Calculated properties

crystal	case	theory	remark	Franck–Condon energy E_FC in final charge state +1, from the ground-state geometry of initial charge state 0 [eV]
baddeleyite-type HfO2	Na-for-Hf substitution, net spin moment: 2 μB for charge +1, 1 μB for charge 0	HISS	the same atoms are lower as another defect; from an extrapolated curve; such values missed their lab check	1.49